As2 B2 Ga1 Sb1 (P3m1, no. 156) / PET-MAD-S 1.6 (machine-learned potential) / formation energy: 0.04 eV per atom